Simulation summary

Task: estimate the PBE0-D3(BJ)//ωB97X-D3(BJ) result for the gas-phase dissociation TaO(OH)(OtBu)2 → Ta(OH)(OtBu)2 + O (remark: not checked against measurements).
Answer: dissociation energy at 0 K 7.93 eV

Task: estimate the B2GP-PLYP-D3(BJ)//ωB97X-D3(BJ) result for the reaction VCl3(NiPr2)(g) → VCl3(g) + NiPr2(g) (remark: not checked against measurements; spin-contaminated).
Answer: dissociation energy at 0 K 2.38 eV

Task: estimate the B2GP-PLYP-D3(BJ)//ωB97X-D3(BJ) result for the gas-phase dissociation Fe(iPr-amd)2 → Fe(iPr-amd) + iPr-amd (iPr-amd: N,N'-diisopropylacetamidinato) (remark: not checked against measurements; a ground state's spin is unsure).
Answer: dissociation energy at 0 K 4.44 eV

Task: estimate the r²SCAN-D4//ωB97X-D3(BJ) result for the gas-phase dissociation Pt(CO)2(PMe3) → Pt(CO)(PMe3) + CO (remark: not checked against measurements).
Answer: dissociation energy at 0 K 1.27 eV

Q: What does B2GP-PLYP-D3(BJ)//ωB97X-D3(BJ) give for the gas-phase dissociation BMe2(NiPr2) → BMe2 + NiPr2 (remark: not checked against measurements)?
A: The dissociation energy at 0 K is 5.06 eV.

Q: What does B2GP-PLYP-D3(BJ)//ωB97X-D3(BJ) give for the gas-phase dissociation Cu(nacnac)(SMe2) → Cu(SMe2) + nacnac (nacnac: N,N'-dimethyl-2,4-pentanediiminato) (remark: not checked against measurements; spin-contaminated)?
A: The dissociation energy at 0 K is 4.34 eV.

Q: What does CCSD(T)//ωB97X-D3(BJ) give for the gas-phase dissociation SbH2(OSiMe3) → SbH(OSiMe3) + H (remark: not checked against measurements)?
A: The dissociation energy at 0 K is 2.71 eV.

Q: What does PBE0-D3(BJ)//ωB97X-D3(BJ) give for the gas-phase dissociation AsMe2(OiPr) → AsMe2 + OiPr (remark: not checked against measurements)?
A: The dissociation energy at 0 K is 2.96 eV.